amorphous InGaZnO4, Ga atom (bonded to 4 O; 3.46 Å from the defect) at an O vacancy (charge 0; the missing O was bonded to 1 In, 2 Ga and 1 Zn; nearest metals Ga at 1.5 Å, Ga at 1.7 Å, Zn at 2.2 Å, In at 2.4 Å and Ga at 3.5 Å) by r2SCAN (remark: such values missed their lab check; a learned potential made the glass) => quadrupole interaction constant C_Q of the ⁷¹Ga nucleus 17.7 MHz, quadrupole asymmetry parameter η 0.58